Task: estimate the optB88-vdW result for Li₂SnPbBr₆ (Pm, No. 6).
Answer: electron band mass 0.65 mₑ